DFT results

PBEsol gives a rhodium atom occupying a titanium lattice site in baddeleyite-type titanium dioxide (No. 14) (1 in 8) a calculated widest gap in the density of states around E_F of 1.315 eV and a calculated energy gap between occupied and unoccupied states of 0.000 eV. As measured, undoped TiO2 (phase not stated) has a band gap of 3.0 eV (bulk). PBEsol predicts that O substituting for F in CsHF (C2/m) (1 in 8) has a calculated widest gap in the density of states around E_F of 4.075 eV and a calculated energy gap between occupied and unoccupied states of 0.277 eV. HSE06 predicts that the neutral oxygen vacancy (next to 2 Mn and 1 Pd) in monoclinic PdMnO4 (No. 14) (36-atom cell) has a calculated widest gap in the density of states around E_F of 1.406 eV, a calculated energy gap between occupied and unoccupied states of 1.406 eV, a total magnetization of the cell of 0.000 μB and a maximum local spin moment of 3.553 μB. HSE06 gives a neutral fluorine interstitial defect in triclinic ZnHgCd2S4 (No. 1) (32-atom cell) a calculated widest gap in the density of states around E_F of 1.796 eV and a calculated energy gap between occupied and unoccupied states of 0.000 eV. PBEsol predicts that a bismuth atom occupying a selenium lattice site in orthorhombic ordered PbSe0.4Te0.6 (No. 71) (1 in 6) (remark: doubtful: it relaxed to a cell whose proportions differ from the given one's by over 8%) has a calculated widest gap in the density of states around E_F of 0.223 eV and a calculated energy gap between occupied and unoccupied states of 0.000 eV. HSE06+D3(BJ) gives trigonal ZrHf3S7Se (No. 156) a calculated widest gap in the density of states around E_F of 1.082 eV and a calculated energy gap between occupied and unoccupied states of 1.082 eV. r2SCAN+rVV10 gives a carbon atom occupying a beryllium lattice site in zinc-blende beryllium sulfide (1 in 27) a calculated widest gap in the density of states around E_F of 1.329 eV and a calculated energy gap between occupied and unoccupied states of 1.329 eV. In the lab, undoped BeS (F-43m) shows a band gap of 5.5 eV. RS-DDH predicts that an arsenic atom occupying a selenium lattice site (site 2 of 2) in tetragonal ordered ZnS0.25Se0.75 (No. 115) (1 in 12) has a calculated widest gap in the density of states around E_F of 1.647 eV, a calculated energy gap between occupied and unoccupied states of 0.000 eV and a maximum local spin moment of 0.293 μB.